Calculated properties

In4PAsSb2 [P3m1], bismuth replacing arsenic, substituted fraction x = 1/4 / r²SCAN / energy of substitution: 0.75 eV